We ran rMGGAC on Rb4HfS4 [#121] (under an applied pressure of 1 GPa) and found that its computed min. direct gap is 3.643 eV.

We ran optB88-vdW on Hg3Ni4Si [#123] (under an applied pressure of 9 GPa) and found that its DOS within ~0.2 eV of E_F is 0.436 states/eV per atom.

We ran TASK on InAl4PSb4 [#82] (under an applied pressure of 1.5 GPa) and found that its computed min. direct gap is 2.324 eV.

When Ba2VO3H [#71] is calculated with HSE06, the computed E_gap is 2.97 eV.